Simulation summary

## LuVPO [Pmma], +2% biaxial strain in the (100) plane
HSE06 hybrid DFT results
largest Lu–ligand distance in the first coordination shell: 2.138 Å
ε_⊥ (normal to the (100) plane): -0.996 %